Calculated properties

## ordered Ta$_{1.5}$Nb$_{2.5}$Au [Amm2]
r²SCAN+SOC results
remark: doubtful: it includes the strain energy of another functional's geometry
mixing energy relative to Ta$_{4}$Au and Nb$_{4}$Au in the Fmmm structure: -4.011 meV atom⁻¹